Simulation summary

reaction H2O* + O* → 2 OH* on Al-terminated D023-ZrAl3(110) by rev-vdW-DF2 (remark: the barrier may be too low, as DFT didn't follow the whole path) -> r(O···H) of the scissile bond in the transition structure 1.29 Å, TS H···O distance (bond formation) 1.20 Å, abs(ν_imag) at the TS, rigid slab 825 1/cm, net adsorbate charge at the transition state from Bader analysis -1.78 e, E_ZPE(TS) − E_ZPE(IS) -0.11 eV
surface step Hhfac(a) → hfac(a) + H(a) on an Ir(100) slab, Hhfac: hexafluoroacetylacetone (enol), hfac: hexafluoroacetylacetonate by rev-vdW-DF2 -> r(O···H) of the scissile bond in the transition structure 1.33 Å, abs(ν_imag) at the TS, rigid slab 1386 1/cm, net adsorbate charge at the transition state from Bader analysis -0.81 e, E_ZPE(TS) − E_ZPE(IS) -0.19 eV
HCOOH(a) → HCOO(a) + H(a) on the Ru(0001) surface with a preadsorbed oxygen density of 5.9 atoms/nm², 1.02 nm² of surface per periodic cell by rev-vdW-DF2 -> r(O···H) of the scissile bond in the transition structure 1.79 Å, abs(ν_imag) at the TS, rigid slab 286 1/cm, net adsorbate charge at the transition state from Bader analysis -0.55 e, E_ZPE(TS) − E_ZPE(IS) -0.19 eV
CH3OH(ads) → CH3O(ads) + H(ads) on Mo(321) at a PhEt precoverage of 1.2 nm⁻², 1.67 nm² cell, PhEt: ethylbenzene by rev-vdW-DF2 -> r(O···H) of the scissile bond in the transition structure 1.28 Å, abs(ν_imag) at the TS, rigid slab 1403 1/cm, net adsorbate charge at the transition state from Bader analysis -0.41 e, E_ZPE(TS) − E_ZPE(IS) -0.20 eV
the reaction H2O2* → OOH* + H* on Rh(111) precovered with 6.0 Cl per nm², 1.01 nm² cell by rev-vdW-DF2 -> r(O···H) of the scissile bond in the transition structure 1.51 Å, abs(ν_imag) at the TS, rigid slab 509 1/cm, net adsorbate charge at the transition state from Bader analysis -0.21 e, E_ZPE(TS) − E_ZPE(IS) -0.19 eV